Calculated properties

trigonal LN, Na incorporated on the Li sublattice (Na_Li) / DD-RSH-CAM (remark: a charge may not be stable) / trap depth E_c − E_t (-1/0): 0.56 eV